Calculated properties

| formula | space group | system | theory | remark | mean electron effective mass [m_e] |
|---|---|---|---|---|---|
| trigonal ordered In₀.₇₅Ga₀.₂₅Se | P3m1 | +2% uniaxial strain along [11-20] | PBE+D3(BJ) | doubtful: the gap is so narrow that the bands may be inverted | 0.06 |
| trigonal CdMg₂O₆Zn₃ | P3m1 | -1% biaxial strain in the (11-20) plane | PBEsol+D3 | - | 0.25 |
| tetragonal Al₂GaN₄Sc | P4̄2m | - | rVV10 | - | 0.30 |
| tetragonal CsHf₂InO₆ | P4/mmm | at 3 GPa | DFT-PBE | doubtful: the gap is so narrow that the bands may be inverted | 0.27 |
| Cu3AgCl4 | P-43m | - | DFT-PBEsol | - | 0.19 |
| monoclinic AlN₅Sc₃Y | Cm | - | vdW-DF | - | 0.30 |
| M'-yttrium orthotantalate | P2/c | +3% biaxial strain in the (100) plane | GLLB-SC | - | 2.43 |
| orthorhombic CdMgS₄Zn₂ | Amm2 | +2.4% biaxial strain in the (010) plane | DFT-r2SCAN | - | 0.20 |
| SnGe3O8 | P2 | -2% uniaxial strain along [001] | DFT-r2SCAN | - | 0.23 |
| orthorhombic GeHf₂O₈Sn | Immm | - | DFT-PBE | - | 0.32 |
| trigonal Se | P3121 | +3% biaxial strain in the (0001) plane, other dimensions held | LAK | - | 0.29 |
| tetragonal HfO₅W | I4mm | - | DFT (LDA) | - | 0.43 |